First-principles data

HSE06 on HSE06+D3(BJ) geometries run on a-Al2O3/1L-MoS2 heterostructure, Al atom (bonded to 4 O at 1.71 to 1.86 Å; 1.7 Å from the defect's centre; 1.9 Å into the amorphous Al2O3 from the interface) at an O dangling bond (backed by two Al) (charge -1; 1.6 Å into the amorphous Al2O3 from the interface) in a stack (remark: one small model of the interface) finished: ground-state IAO charge of Al = 1.30 e